Calculated properties

Calculations on NbNi8RhAl2 (P4/mmm) with r2SCAN meta-GGA yield a reflectance at 450 nm of 59 %, a reflectance at 550 nm of 64 %, a reflectance at 633 nm of 67 % and a reflectance at 650 nm of 67 %.
With r2SCAN meta-GGA, we obtain for Y2Pt4GeSi3 (P-4m2) a reflectance at 450 nm of 37 %, a reflectance at 550 nm of 49 %, a reflectance at 633 nm of 50 % and a reflectance at 650 nm of 51 %.
Calculations on Hf3C2S (P63/mmc, hexagonal) with r2SCAN meta-GGA yield a reflectance at 450 nm of 38 %, a reflectance at 550 nm of 48 %, a reflectance at 633 nm of 50 % and a reflectance at 650 nm of 51 %.
With r2SCAN meta-GGA, we obtain for In3Hf (I4/mmm, tetragonal) a reflectance at 450 nm of 64 %, a reflectance at 550 nm of 64 %, a reflectance at 633 nm of 61 % and a reflectance at 650 nm of 60 %.
With r2SCAN meta-GGA, we obtain for Zn5La6 (Immm, orthorhombic) a reflectance at 450 nm of 61 %, a reflectance at 550 nm of 61 %, a reflectance at 633 nm of 61 % and a reflectance at 650 nm of 61 %.
With r²SCAN+rVV10, we obtain for SrBaSb2As2 (Pm, monoclinic) a reflectance at 450 nm of 41 %, a reflectance at 550 nm of 49 %, a reflectance at 633 nm of 51 % and a reflectance at 650 nm of 52 %.
With r2SCAN meta-GGA, we obtain for SnGaAu2Sr (I-4m2, tetragonal) a reflectance at 450 nm of 47 %, a reflectance at 550 nm of 68 %, a reflectance at 633 nm of 73 % and a reflectance at 650 nm of 73 %.
Calculations on AuRu2Pa (P4/mmm, tetragonal) with r2SCAN meta-GGA yield a reflectance at 450 nm of 46 %, a reflectance at 550 nm of 50 %, a reflectance at 633 nm of 51 % and a reflectance at 650 nm of 51 %.